DFT results

## SiH3SiH2SiH2–H bond-breaking step Si3H8* → SiH3SiH2SiH2* + H* on Si-terminated TaSi2(10-12) with 7.9 CH3O nm⁻² preadsorbed, 1.53 nm² surface supercell
rev-vdW-DF2 results
remark: the layer has a lower arrangement that the search missed; the surface itself rearranges; counts from the reactant's rearranged layer; the top may be too high, as its layer is in a higher form than the reactant's; the search may have missed a lower arrangement of the layer; may include a further rebuilding of the surface; getting through the layer probably has a higher barrier
length of the breaking Si-H bond in the transition state: 2.06 Å
ν_imag of the transition state (magnitude, slab frozen): 445 1/cm
q_Bader(ads) at the TS: -0.72 e
change in forward activation energy on including zero-point energy: -0.04 eV

## the reaction SiH3CH3* → SiH2CH3* + H* on Si/Ti-terminated Ti5Si3(0001)
rev-vdW-DF2 results
remark: the program warned about an electronic state; it probably has a faster way to split
length of the breaking Si-H bond in the transition state: 2.81 Å
ν_imag of the transition state (magnitude, slab frozen): 240 1/cm
q_Bader(ads) at the TS: -1.24 e
change in forward activation energy on including zero-point energy: -0.04 eV

## the reaction SiHCl3* → SiCl3* + H* on Ni/Si-terminated NiSi(111) precovered with 1.9 (EtCp) per nm², 1.54 nm² cell
rev-vdW-DF2 results
remark: the saddle is mainly another motion than the bond's breaking
length of the breaking Si-H bond in the transition state: 1.55 Å
ν_imag of the transition state (magnitude, slab frozen): 86 1/cm
q_Bader(ads) at the TS: -0.14 e
change in forward activation energy on including zero-point energy: -0.03 eV

## the reaction SiH3N(CH3)2* → SiH2N(CH3)2* + H* on Co/Si-terminated CoSi(100) precovered with 20.5 Co per nm², 1.17 nm² cell
rev-vdW-DF2 results
remark: a reactant or product has no intact minimum
length of the breaking Si-H bond in the transition state: 1.97 Å
ν_imag of the transition state (magnitude, slab frozen): 365 1/cm
q_Bader(ads) at the TS: 0.01 e